{"formula": "TaNb2Co2Mo", "sg": "Cmmm", "case": "on the lattice of TaNb2W2Mo", "xc": "MACE-MPA-0 (machine-learned potential)", "lowest optical phonon at the zone centre (negative if imaginary) [cm⁻¹]": 44.48}
{"formula": "Ba2Sc2O5", "sg": "C2/m", "xc": "SevenNet-l3i5 (machine-learned potential)", "shear modulus (Hill average) [GPa]": 39.71, "Young's modulus (Hill average) [GPa]": 101.0, "Poisson's ratio (Hill average)": 0.272, "longitudinal speed of sound in a polycrystal [km/s]": 5.151, "transverse speed of sound in a polycrystal [km/s]": 2.884, "elastic Debye temperature [K]": 370.4}
{"formula": "TaTiN2", "sg": "P-62m", "xc": "r2SCAN", "resistivity at 300 K [μΩ cm]": 34.6}
{"formula": "TaNb2Mn3", "sg": "P4/mmm", "xc": "HSE06", "density of states within about 0.2 eV of the Fermi level [states/eV per atom]": 0.184}
{"formula": "NbPt2", "sg": "Immm", "case": "+3% uniaxial strain along [010]", "xc": "rMS-RPBEl", "computed band gap [eV]": 0.00}
{"formula": "ZrAl2Si", "sg": "I4/mmm", "xc": "TM", "volume [Å³ per atom]": 16.4}
{"formula": "BaCdW2O8", "sg": "I-4m2", "xc": "r2SCAN", "mean electron mass [electron masses]": 1.04}
{"formula": "LaMo2Si2C", "sg": "P4/mmm", "case": "+2.4% uniaxial strain along [110], other dimensions held", "xc": "PBEsol", "lowest optical phonon at the zone centre (negative if imaginary) [cm⁻¹]": 115.3}
{"formula": "TiVCo2Sb2", "sg": "P-4m2", "xc": "rSCAN", "net moment [μB per atom]": 0.17}
{"formula": "AlPSe3", "sg": "C2/m", "xc": "PET-OMAD-S+D3(BJ) (machine-learned potential)", "energy of formation [eV per atom]": -0.31}
{"formula": "GeCl3", "sg": "R-3", "xc": "HSE06+D3", "density [g/cm³]": 2.255, "mean distance to the nearest neighbour [Å]": 2.122, "lattice constant a [Å]": 6.477, "lattice constant c [Å]": 21.77, "mean distance from the Ge site to its 3 nearest neighbours [Å]": 2.122}
{"formula": "Zr8Fe3Ni", "sg": "P422", "xc": "HSE06", "energy of formation [eV per atom]": 0.15}
{"formula": "HfV3Ga2N2", "sg": "P3m1", "xc": "PBEsol", "remark": "without LO-TO splitting", "top optical phonon [cm⁻¹]": 620}
{"formula": "Sr2Cr2OTe2F2", "sg": "I4/mmm", "case": "at 12 GPa", "xc": "PBEsol+DMFT", "largest lasting moment of a d shell in the paramagnet [μB]": 3.807, "largest instantaneous moment of a d shell [μB]": 3.937}
{"formula": "Cd4ZnSTe4", "sg": "R3m", "case": "-0.5% biaxial strain in the (11-20) plane", "xc": "HSE06", "lowest optical phonon at the zone centre (negative if imaginary) [cm⁻¹]": 22.92}
{"formula": "Bi2CrInO6", "sg": "R3", "xc": "PBEsol+SOC", "net moment [μB per atom]": 0.30}